With HSE06 on r²SCAN geometries, we obtain for an In atom (bonded to 6 O at 2.07 to 2.33 Å) in amorphous indium zinc oxide with an atomic In:Zn ratio of 5:1 (defect-free quenched configuration #2) (remark: such values missed their lab check, which had only other elements; a learned potential made the glass) a C_Q(¹¹⁵In) of -195 MHz.

With r2SCAN meta-GGA, we obtain for an In atom (with a share of the trapped electrons; neighbours O at 2.08, 2.17, 2.22 and 2.25 Å; nearest metal In at 3.04 Å; 1.56 Å from the defect) at an O vacancy (charge 0; the missing O was bonded to 4 In; nearest metals In at 1.6 Å, In at 1.8 Å, In at 2.4 Å, In at 2.5 Å and In at 3.7 Å) in a-In2O3 (remark: such values missed their lab check, which had only other elements; a learned potential made the glass) a C_Q(¹¹⁵In) of -168 MHz and a quadrupolar asymmetry parameter ηQ of 0.19.

With r²SCAN with semicore states, we obtain for an In atom (bonded to 6 O at 2.06 to 2.28 Å) in amorphous In-Ga-Zn oxide (In:Ga:Zn = 3:1:2) (defect-free, quenched sample 2) (remark: such values missed their lab check, which had only other elements; a learned potential made the glass) a C_Q(¹¹⁵In) of 187 MHz.

Calculations on an In atom (neighbours O at 2.10, 2.18, 2.26 and 2.28 Å; H at 1.73 Å; nearest metal Zn at 3.05 Å; 1.73 Å from the defect) at an O vacancy holding two H (charge 0; as two H on metals; the missing O was bonded to 1 In, 1 Ga and 2 Zn; nearest metals Zn at 2.0 Å, Zn at 2.0 Å, Ga at 2.5 Å, In at 2.8 Å and Zn at 3.1 Å) in amorphous In-Ga-Zn-O (In:Ga:Zn = 2:1:2) with r2SCAN meta-GGA (remark: such values missed their lab check, which had only other elements; a learned potential made the glass; includes a lasting rearrangement of the glass) yield a C_Q(¹¹⁵In) of -471 MHz and a quadrupolar asymmetry parameter ηQ of 0.50.

With LAK on r²SCAN geometries, we obtain for an In atom (bonded to 6 O; 2.88 Å from the defect) at interstitial H (charge -1; as a hydroxyl; nearest metals Zn at 2.5 Å, Zn at 2.6 Å, In at 2.7 Å, In at 2.9 Å and Zn at 2.9 Å) in amorphous In-Ga-Zn-O (In:Ga:Zn = 2:1:3) (remark: such values missed their lab check, which had only other elements; a learned potential made the glass; it may ionize in a larger cell; metals trap two of the electrons, and in HSE06 such forms are almost never as stable as charge +1) a C_Q(¹¹⁵In) of 119 MHz.

Calculations on an In atom (bonded to 6 O; 3.35 Å from the defect) at interstitial H (charge +1; as a hydroxyl; nearest metals Zn at 2.4 Å, In at 2.6 Å, Ga at 2.6 Å, In at 2.8 Å and In at 3.1 Å) in amorphous In-Ga-Zn-O (In:Ga:Zn = 5:1:3) with HSE06 on r²SCAN geometries (remark: such values missed their lab check, which had only other elements; a learned potential made the glass) yield a C_Q(¹¹⁵In) of -190 MHz.

Calculations on an In atom (bonded to 5 O; to 6 O without the defect; 2.61 Å from the defect) at interstitial H (charge +1; as a hydroxyl; nearest metals In at 2.5 Å, In at 2.6 Å, In at 2.6 Å, In at 2.9 Å and In at 3.1 Å) in amorphous In-Ga-Zn-O (In:Ga:Zn = 10:1:1) with HSE06 on r²SCAN geometries (remark: such values missed their lab check, which had only other elements; a learned potential made the glass) yield a C_Q(¹¹⁵In) of 158 MHz.

With r2SCAN meta-GGA, we obtain for an In atom (bonded to 5 O and 1 H; to 5 O without the defect; 2.13 Å from the defect) at interstitial H (charge -1; as H on metal; nearest metals Ga at 1.6 Å, In at 2.1 Å, Zn at 2.6 Å, Zn at 3.2 Å and Zn at 3.3 Å) in melt-quenched amorphous InGaZnO4 (quench rate 3 K/ps) (remark: such values missed their lab check, which had only other elements; a learned potential made the glass; usually not the lowest form at this charge; includes a lasting rearrangement of the glass) a C_Q(¹¹⁵In) of 214 MHz and a quadrupolar asymmetry parameter ηQ of 0.46.

With HSE06 on r²SCAN geometries, we obtain for an In atom (bonded to 6 O; 2.65 Å from the defect) at an O vacancy (charge +2; the missing O was bonded to 2 In, 1 Ga and 1 Zn; nearest metals Zn at 2.0 Å, In at 2.2 Å, Ga at 2.3 Å, In at 2.6 Å and Zn at 3.1 Å) in amorphous In-Ga-Zn-O (In:Ga:Zn = 4:2:3) (remark: such values missed their lab check, which had only other elements; a learned potential made the glass) a C_Q(¹¹⁵In) of 144 MHz.

With r2SCAN meta-GGA, we obtain for an In atom (bonded to 6 O at 2.11 to 2.27 Å) in amorphous In-Ga-Zn-O (In:Ga:Zn = 1:2:1) (defect-free quenched configuration #1) (remark: such values missed their lab check, which had only other elements; a learned potential made the glass; the sign means little, as η is near 1) a C_Q(¹¹⁵In) of 159 MHz and a quadrupolar asymmetry parameter ηQ of 0.99.

Calculations on an In atom (bonded to 6 O; 3.42 Å from the defect) at an O vacancy holding two H (charge 0; as two H on metals; the missing O was bonded to 3 In and 1 Zn; nearest metals In at 2.1 Å, Zn at 2.3 Å, In at 2.5 Å, In at 2.6 Å and Zn at 3.4 Å) in amorphous In-Ga-Zn-O (In:Ga:Zn = 1:1:2) with LAK on r²SCAN geometries (remark: such values missed their lab check, which had only other elements; a learned potential made the glass; includes a lasting rearrangement of the glass) yield a C_Q(¹¹⁵In) of 169 MHz.

Calculations on an In atom (bonded to 5 O; 3.32 Å from the defect) at interstitial H (charge -1; as a hydroxyl; nearest metals In at 2.4 Å, Zn at 2.5 Å, In at 2.5 Å, In at 2.8 Å and In at 2.9 Å) in amorphous In-Ga-Zn-O (In:Ga:Zn = 4:1:1) with LAK on r²SCAN geometries (remark: such values missed their lab check, which had only other elements; a learned potential made the glass; metals trap two of the electrons, and in HSE06 such forms are almost never as stable as charge +1; includes a lasting rearrangement of the glass) yield a C_Q(¹¹⁵In) of -127 MHz.

Calculations on an In atom (bonded to 5 O at 2.05 to 2.29 Å) in amorphous In-Ga-Zn-O (In:Ga:Zn = 3:2:1) (defect-free quenched configuration #1) with r2SCAN meta-GGA (remark: such values missed their lab check, which had only other elements; a learned potential made the glass) yield a C_Q(¹¹⁵In) of 202 MHz and a quadrupolar asymmetry parameter ηQ of 0.69.

Calculations on an In atom (bonded to 6 O; 3.73 Å from the defect) at interstitial H (charge -1; as a hydroxyl; nearest metals In at 2.4 Å, In at 2.6 Å, In at 2.7 Å, In at 2.8 Å and Ga at 3.1 Å) in amorphous In-Ga oxide (In:Ga = 2:1) with LAK on r²SCAN geometries (remark: such values missed their lab check, which had only other elements; a learned potential made the glass; metals trap two of the electrons, and in HSE06 such forms are almost never as stable as charge +1) yield a C_Q(¹¹⁵In) of -104 MHz.

With HSE06 on r²SCAN geometries, we obtain for an In atom (bonded to 6 O at 2.11 to 2.24 Å) in amorphous In-Ga-Zn-O (In:Ga:Zn = 3:1:1) (defect-free quenched configuration #1) (remark: such values missed their lab check, which had only other elements; a learned potential made the glass) a C_Q(¹¹⁵In) of 125 MHz.

With LAK on r²SCAN geometries, we obtain for an In atom (bonded to 6 O at 2.14 to 2.27 Å) (the higher in coupling of 2 such) in amorphous indium zinc oxide with an atomic In:Zn ratio of 1:2 (defect-free quenched configuration #2) (remark: such values missed their lab check, which had only other elements; a learned potential made the glass) a C_Q(¹¹⁵In) of 105 MHz.